{"formula": "CdSe₅Zn₄", "sg": "#82", "xc": "r2SCAN+rVV10", "cell volume per atom [A^3/atom]": 23.5}
{"formula": "B₃KSi", "sg": "#166", "xc": "r2SCAN+rVV10", "total magnetic moment per atom [μB per atom]": 0.00}
{"formula": "BeCoNiSi", "sg": "#129", "xc": "DFT-r2SCAN", "total magnetic moment per atom [μB per atom]": 0.18}
{"formula": "CrN₄VZr₂", "sg": "#194", "case": "(10-10) slab", "xc": "DFT-r2SCAN", "E_vac − EF [eV]": 2.91}